DFT results

| Crystal | Case | Functional | Remark | E_a relative to separately adsorbed reactants [eV] |
|---|---|---|---|---|
| reaction Ru(dmbd)(CO)3* + O* → Ru(CO)3* + CH3C(CH2)C(CH3)CH2O* on Ru(10-15) | dmbd: 2,3-dimethylbutadiene | rev-vdW-DF2 | this method missed its lab check; only an estimate, as no saddle converged | 2.60 |
| the reaction CH2CHCH* + O* → CHCHCH* + OH* on Rh(211) | - | RPBE//rev-vdW-DF2 | - | 1.43 |
| reaction between surface-bound AlF and H that leaves Al and HF adsorbed on the (321) plane of molybdenum | - | r²SCAN+rVV10//rev-vdW-DF2 | the same calculation in rev-vdW-DF2 missed its lab check | 2.42 |
| surface step Ir(CH2CHCH2)(CO)3* + O* → Ir(CH2CHCH)(CO)3* + OH* on the (111) face of iridium | - | r²SCAN+rVV10//rev-vdW-DF2 | the same calculation in rev-vdW-DF2 missed its lab check; a bond is so stretched that an adsorbate may be little more than its pieces; a ligand is bound by another atom than usual | 1.43 |